Computed values

clean W(110), surface W atom (bonded to 10 W, and to O of the adsorbate; 0.1 Å above the adsorbate-free surface's top heavy atom) beside intact adsorbed H2O, coverage = 0.88/nm2
functional: RPBE ΔSCF on r2SCAN+rVV10 geometries
remark: its lab check passed, but had no case like this
binding energy of the W 4f7/2 photoemission line (zero at the Fermi level, calibrated using one measured line): 31.39 eV
ΔE_B(W 4f7/2) relative to the substrate line: 0.00 eV